Calculated properties

A Zn atom (bonded to 4 O at 1.86 to 2.21 Å) in amorphous GaZnO_x (Ga/Zn = 1/5) (defect-free, quenched sample 4) was studied in r²SCAN (remark: such values missed their lab check; a learned potential made the glass), where its ⁶⁷Zn NQCC (C_Q) equals 49.0 MHz and its EFG asymmetry parameter η equals 0.64.
A Zn atom (bonded to 3 O and 1 H; to 3 O without the defect; 1.68 Å from the defect) at interstitial H (charge -1; as H on metal; nearest metals Zn at 1.7 Å, Zn at 1.7 Å, Zn at 2.9 Å, Zn at 3.1 Å and Zn at 3.2 Å) in amorphous InZnO_x (In/Zn = 1/5) was studied in HSE06 on r2SCAN geometries (remark: such values missed their lab check; a learned potential made the glass; usually not the lowest form at this charge), where its ⁶⁷Zn NQCC (C_Q) equals 19.4 MHz.
Within HSE06 on r2SCAN geometries, a Zn atom (with a share of the trapped electrons; neighbours O at 1.96, 2.03 and 2.06 Å; nearest metal Zn at 2.40 Å; 1.92 Å from the defect) at an O vacancy holding one H (charge -1; as H on metal; the missing O was bonded to 1 Ga and 3 Zn; nearest metals Zn at 1.8 Å, Zn at 1.9 Å, Zn at 1.9 Å, Ga at 2.3 Å and Zn at 3.2 Å) in amorphous GaZnO_x (Ga/Zn = 1/2) (remark: such values missed their lab check; a learned potential made the glass; metals trap two of the electrons, and in HSE06 such forms are almost never as stable as charge +1) is found to have a ⁶⁷Zn NQCC (C_Q) of -19.6 MHz and an EFG asymmetry parameter η of 0.72.